[PBEsol] BiScCd [P4/nmm]: formation enthalpy = -0.38 eV/atom
[r2SCAN] InLaGeN2O2 [P3m1]: formation enthalpy = -1.14 eV/atom
[PET-MAD-S 1.6 (machine-learned potential)] Ba4Sb2S [I4/mmm]: formation enthalpy = -1.54 eV/atom
[HSE06] Sr5Se2S2Te [Immm]: formation enthalpy = -2.18 eV/atom